Compound; Case; Theory; Remark; Result
hydrogenated silicon-rich silicon nitride (SRN, a-SiN:H, H atomic fraction 13%) represented by Si₅₂N₅₆H₁₆; reaction Si-Si + NH3 → Si-NH2 + H-Si of one molecule with one Si-Si bond, at one 2.43 Å bond picked for a low transition state, with the attacked Si bonded to 3 N and 1 Si, and the leaving Si to 1 H, 2 N and 1 Si at angles of 106°, 110° and 117° to the bond; PBE0-D3(BJ) on r2SCAN+rVV10 geometries; the glass is a bond-switching model; "theoretical gap of the cell at Γ (before the molecule comes) 3.99 eV; theoretical gap of the cell at Γ (with the molecule beside it, before it reacts) 3.99 eV; theoretical gap of the cell at Γ (in the product) 3.85 eV"
amorphous phase of MgSiO₃; reaction Mg-O + HCl → Mg-Cl + H-O of one molecule with one Mg-O bond, at one 1.91 Å bond picked for a low transition state, with the attacked Mg bonded to 5 O, and the leaving O to 1 Si and 2 Mg at angles of 88° and 170° to the bond; PBE0-D3(BJ) on r2SCAN+rVV10 geometries; "a learned potential made the glass; the molecule falls apart with no barrier; the attacked bond doesn't fully break"; theoretical gap of the cell at Γ (in the product) 6.45 eV
amorphous phase of Nb₂O₅; reaction Nb-O + H2 → Nb-H + H-O of one molecule with one Nb-O bond, at one 1.88 Å bond picked for a low transition state and for a low product, with the attacked Nb bonded to 5 O, and the leaving O to 2 Nb at an angle of 99° to the bond; r2SCAN+rVV10; a learned potential made the glass; "theoretical gap of the cell at Γ (before the molecule comes) 3.10 eV; theoretical gap of the cell at Γ (with the molecule beside it, before it reacts) 3.12 eV"
amorphous phase of InGaZnO₄; reaction In-O + HCl → In-Cl + H-O of one molecule with one In-O bond, at one 2.12 Å bond picked for a low transition state, with the attacked In bonded to 6 O, and the leaving O to 1 Zn and 2 In at angles of 116° and 138° to the bond; r2SCAN+rVV10; "a learned potential made the glass; the molecule falls apart with no barrier"; theoretical gap of the cell at Γ (in the product) 1.43 eV
borosilicate glass with four B to 15 Si (modelled as Si30B8O72); reaction B-O + HCl → B-Cl + H-O of one molecule with one B-O bond, at one 1.36 Å bond picked as typical, with the attacked B bonded to 3 O, and the leaving O to 1 B and 1 Si at an angle of 149° to the bond; PBE0-D3(BJ) on r2SCAN+rVV10 geometries; the glass is a bond-switching model; "theoretical gap of the cell at Γ (before the molecule comes) 8.25 eV; theoretical gap of the cell at Γ (with the molecule beside it, before it reacts) 7.87 eV"
amorphous phase of La₂Si₂O₇; reaction Si-O + HBr → Si-Br + H-O of one molecule with one Si-O bond, at one 1.61 Å bond picked for a low transition state, with the attacked Si bonded to 4 O, and the leaving O to 1 Si and 2 La at angles of 97° and 113° to the bond; r2SCAN+rVV10; a learned potential made the glass; theoretical gap of the cell at Γ (before the molecule comes) 4.90 eV
amorphous phase of In₂O₃; reaction In-O + HCl → In-Cl + H-O of one molecule with one In-O bond, at one 2.27 Å bond picked as typical, with the attacked In bonded to 5 O, and the leaving O to 4 In at angles of 89°, 92° and 115° to the bond; PBE0-D3(BJ) on r2SCAN+rVV10 geometries; "a learned potential made the glass; the molecule falls apart with no barrier"; theoretical gap of the cell at Γ (in the product) 2.87 eV
amorphous phase of As₂Se₃; reaction As-Se + HF → As-F + H-Se of one molecule with one As-Se bond, at one 2.43 Å bond picked for a low product, with the attacked As bonded to 3 Se, and the leaving Se to 2 As at an angle of 88° to the bond; r2SCAN+rVV10; "a learned potential made the glass; the highest of 3 saddles"; theoretical gap of the cell at Γ (at the transition state) 1.04 eV